At the DFT (r2SCAN) level, TiNi4H (Cmmm) shows a G-modulus of 98 GPa and an elastic modulus (E) of 254 GPa.

At the DFT (r2SCAN) level, Ti3Ni20P6 (Fm-3m) shows a G-modulus of 50 GPa and an elastic modulus (E) of 140 GPa.

At the r²SCAN+rVV10 level, TlSbSe2 (C2/c) shows a G-modulus of 9 GPa and an elastic modulus (E) of 25 GPa.

At the r²SCAN+rVV10 level, Ga4GeSiTe2 (I-42m) shows a G-modulus of 35 GPa and an elastic modulus (E) of 88 GPa.

At the DFT (r2SCAN) level, NaCaTi2W2FeCo3As6 (Pm) shows a G-modulus of 59 GPa and an elastic modulus (E) of 150 GPa.

According to DFT (r2SCAN), Tb2PBr2 (P-3m1) has a G-modulus of 14 GPa and an elastic modulus (E) of 36 GPa.

According to r²SCAN+rVV10, MgGaAsTe (Pca21) has a G-modulus of 24 GPa and an elastic modulus (E) of 62 GPa.

At the r²SCAN+rVV10 level, NdTe (Fm-3m) shows a G-modulus of 25 GPa and an elastic modulus (E) of 66 GPa.

At the DFT (r2SCAN) level, IrPdIn2 (P4/mmm) shows a G-modulus of 59 GPa and an elastic modulus (E) of 158 GPa.

According to r²SCAN+U, MgVSiO4 (Imma) has a G-modulus of 116 GPa and an elastic modulus (E) of 291 GPa.

At the DFT (r2SCAN) level, rock-salt ThN (Fm-3m) shows a G-modulus of 91 GPa and an elastic modulus (E) of 236 GPa.

According to DFT (r2SCAN), Pd3Zn4 (Immm) has a G-modulus of 48 GPa and an elastic modulus (E) of 131 GPa.

At the DFT (r2SCAN) level, SrGa2P2 (P63/mmc) shows a G-modulus of 50 GPa and an elastic modulus (E) of 121 GPa.

At the r²SCAN+rVV10 level, SrCu2Ge2 (I4/mmm) shows a G-modulus of 50 GPa and an elastic modulus (E) of 124 GPa.

At the DFT (r2SCAN) level, LaGa2N3 (Cmc21) shows a G-modulus of 61 GPa and an elastic modulus (E) of 160 GPa.

According to DFT (r2SCAN), Co2P (Fm-3m) has a G-modulus of 125 GPa and an elastic modulus (E) of 320 GPa.

According to DFT (r2SCAN), Zn2SnSiAs4 (I-4) has a G-modulus of 41 GPa and an elastic modulus (E) of 102 GPa.

According to r²SCAN+U+rVV10, V2O3F2 (C2/m) has a G-modulus of 33 GPa and an elastic modulus (E) of 86 GPa.

According to r²SCAN+rVV10, TeSe2 (R-3m) has a G-modulus of 15 GPa and an elastic modulus (E) of 38 GPa.

At the DFT (r2SCAN) level, Zr8N7 (Fm-3m) shows a G-modulus of 125 GPa and an elastic modulus (E) of 320 GPa.

According to DFT (r2SCAN), Mg2IrTcO6 (P21/c) has a G-modulus of 78 GPa and an elastic modulus (E) of 207 GPa.

According to r²SCAN+rVV10, Ba2AgBi (Fm-3m) has a G-modulus of 18 GPa and an elastic modulus (E) of 45 GPa.

According to r²SCAN+rVV10, PtSn3Se4S4 (P-3m1) has a G-modulus of 24 GPa and an elastic modulus (E) of 59 GPa.

According to DFT (r2SCAN), Nb2Se (P4/nmm) has a G-modulus of 38 GPa and an elastic modulus (E) of 94 GPa.